First-principles data

monoclinic (P21/c) HfO2 with N on 3.12% of the anion sites and F on 3.12% of the anion sites (stress-free, Hf32O60N2F2 cell) was studied in DFT-HSE06, where its orientationally averaged static dielectric constant, clamped cell equals 16.8, its lowest eigenvalue of the clamped static dielectric tensor equals 14.5, its intermediate principal static dielectric constant at constant strain equals 17.5 and its largest eigenvalue of the static dielectric tensor at fixed strain equals 18.4. Within scalar-relativistic r2SCAN, an isolated pair of neutral N and Ni atoms (lowest electronic state found, relative to the separate atoms) (remark: not checked against measurements) is found to have an interaction energy at a separation of 0.4 Å of 787.4 eV, an interaction energy at a separation of 0.45 Å of 556.4 eV, an interaction energy at a separation of 0.5 Å of 390.1 eV, an interaction energy at a separation of 0.6 Å of 197.5 eV, an interaction energy at a separation of 0.7 Å of 105.3 eV and an interaction energy at a separation of 0.8 Å of 58.49 eV. Within LDA on r2SCAN+rVV10 geometries, a freestanding Hf0.5Zr0.5O2 membrane with (100) faces and 8 cation layers, derived from the tetragonal P42/nmc polymorph (indexed on a 3.6 × 3.6 × 5.2 Å cell, Hf and Zr in alternate planes, with 2 × (O replaced by 2 F) on each face per 37 Å² cell) (remark: not checked against measurements; it may have no barrier to the lower form; only metastable) is found to have a surface formation energy (mean of both faces, relative to the crystal and free HF and H2O at 0 K) of -0.36 J/m², a total energy referenced to the monoclinic (P21/c) bulk crystal and isolated HF and H2O at T = 0 K of -21.2 meV per cation and a magnitude of the vacuum potential step across the slab of 0.00 eV. A Ga atom (bonded to 4 O at 1.81 to 1.86 Å) in am-Ga2O3 (defect-free, quenched sample 3) was studied in DFT-r2SCAN (remark: such values missed their lab check; a learned potential made the glass; the sign means little, as η is near 1), where its quadrupole interaction constant C_Q of the ⁷¹Ga nucleus equals 17.3 MHz and its asymmetry parameter of the nuclear quadrupole interaction equals 0.94.